Simulation summary

According to r2SCAN, a Bi-for-Rh substitution (Bi_Rh) in L12 Rh3V (substitution level 1/24) has a unit cell dimension a of 3.804 angstrom, an average distance from the dopant site to its 12 nearest neighbors of 2.794 angstrom and a relative change in mean atomic volume of 2.378 %. According to r2SCAN, Te substituting for Se (site 1 of 3) in Ta5Se8 [C2/m] (1 in 16) has a unit cell dimension a of 12.18 angstrom, a unit-cell parameter b of 7.387 angstrom, a lattice parameter c of 8.678 angstrom, an average distance from the dopant site to its 4 nearest neighbors of 2.864 angstrom and a relative change in mean atomic volume of 1.650 %.